DFT-r2SCAN run on Zr6O11 (space group Pmm2), (100) surface, Zr3O5-terminated, with Zr3O6 beneath, from the bulk band edges finished: conduction band minimum below the vacuum level = 2.6 eV